Computed values

MgHg2ZnSeTe3 (Cm)
functional: HSE
remark: doubtful: it includes the strain energy of another functional's geometry
mixing energy relative to Mg3ZnSeTe3 and Hg3ZnSeTe3 in the Cm structure: -2.258 meV/atom